Formula & System & Theory & Remark & Average absolute ¹⁷O quadrupole coupling constant C_Q for 32 sites [MHz] & Minimum magnitude of the ¹⁷O quadrupolar coupling constant C_Q over 32 sites [MHz] & ¹⁷O NMR quadrupolar coupling magnitude abs(C_Q), highest of 32 sites [MHz] & 1σ width of the distribution of oxygen-17 quadrupolar coupling (C_Q) magnitudes over 32 sites [MHz] & Average absolute ¹⁷O quadrupole coupling constant C_Q for the 4 sites where O is bonded to 1 Ga and 1 Zn [MHz] & Size of the quadrupole coupling C_Q of ¹⁷O (mean over the 4 sites where it's bonded to 2 In) [MHz] \\
\hline
underdense amorphous InGaZnO4 of density 4.75 g/cm³ & hydroxyl's O at interstitial H (charge +1) & LAK on r²SCAN geometries & such values missed their lab check; a learned potential made the glass; some sites aren't minima in HSE06; some sites include a lasting rearrangement of the glass & 6.01 & 3.58 & 7.49 & 1.01 & 6.48 & 6.79 \\